Within r²SCAN+rVV10, a (211) slab of chalcopyrite zinc germanium phosphide (I-42d, tetragonal) is found to have a surface energy of 1.1 J/m^2.